Calculated properties

r2SCAN+SOC gives the La₃V₂N₆ (101) surface (I4/mmm) (film thickness 7.6 Å) an electron work function of 2.97 eV.
r2SCAN predicts that Mo₂InGaO₈ (Imm2) has a heat of formation of -2.00 eV atom⁻¹.